Calculated properties

| compound | functional | remark | segregation energy from its most stable site in bulk Al (negative if bound) [eV] |
|---|---|---|---|
| Ge diffusion within the Σ5 symmetric tilt grain boundary with (210) boundary plane and [001] tilt axis in fcc Al | r2SCAN | this method missed its lab check | -0.42 |